## gas-phase protolysis TiH(CH3)Cp2 + H2 → TiH2Cp2 + CH4
ωB97X-D3(BJ) results
reacting Ti-C bond length in reactant 1: 2.14 angstrom
first-reactant Mayer bond order for the Ti–C bond that undergoes reaction: 1.08
first reactant's Hirshfeld charge on titanium: 0.29 e
H–H distance of the second reactant's reacting bond: 0.76 angstrom
Mayer bond order of the reacting H–H bond in the second reactant: 1.00

## amorphous phase of In-Ga-Zn-O with 1:3:6 cation stoichiometry, O atom (bonded to 1 Ga and 2 Zn at 1.85 to 1.92 Å) (the higher in coupling of 2 such), defect-free quenched configuration #6
r²SCAN with semicore states results
remark: such values missed their lab check; a learned potential made the glass
NQCC C_Q for ¹⁷O: 5.52 MHz

## WC (tungsten carbide) (No. 187), substrate-free layer, 0.71 nm thick, parallel to the (0001) plane, 5 atomic layers, W-terminated on both sides, ordered O adlayer of 6.8 atoms/nm² on the top surface
DFT (r2SCAN) results
optimized spacing between layers 1 and 2, counted from the top surface: 1.385 angstrom
optimized spacing between layers 2 and 3, counted from the top surface: 1.431 angstrom
optimized spacing between layers 3 and 4, counted from the top surface: 1.441 angstrom

## the gas-phase protolysis MoF5 + N2H4 → Mo(NH2NH)F4 + HF
r²SCAN-D4//ωB97X-D3(BJ) results
remark: the same calculation in ωB97M-V missed its lab check on transition metals' reaction enthalpies
molar reaction enthalpy ΔrH at T = 298 K: -39.1 kJ mol⁻¹

## gas-phase protolysis MgCp2 + HI → MgCpI + CpH
ωB97M-V//ωB97X-D3(BJ) results
remark: this method missed its lab check on activation energies
activation enthalpy at 298 K relative to the separated reactants on the singlet surface: 35.1 kJ mol⁻¹

## single-layer CuAlP2Se6 with the CuInP2S6 structure, polarization up, relaxed from polar initial positions
DFT (r2SCAN) results
remark: not checked against measurements; another form is lower than the polar one
in-plane lattice constant: 6.321 angstrom
thickness between the outermost atomic planes: 3.39 angstrom
2D sheet polarization normal to the plane (positive toward the top): 4.75 pC/m
electrostatic potential offset of the upper vacuum from the lower vacuum: 0.537 V

## GaAs (gallium(III) arsenide), S substitutional on As adjacent to interstitial H, lowest-energy configuration for each charge state
DD-r²SCAN results
remark: the pair may not be bound
(+2/0) level relative to the valence band maximum: 0.29 eV
pressure derivative of the (+2/0) level position above the valence-band maximum: -29 meV/GPa
pressure coefficient of EC − ε(+2/0): 142 meV/GPa

## 4H-SiC (P63mc), Al on Si's site next to interstitial F, 4H polytype, charge 0, on the Si site with 4 C at 1.88 to 1.89 Å, atom: Al with 1 F at 1.72 Å, 3 C at 1.92 to 1.95 Å and 3 Si at 2.62 to 2.64 Å, part of the defect
DFT (r2SCAN) results
QTAIM atomic charge of Al in the ground state: 2.36 e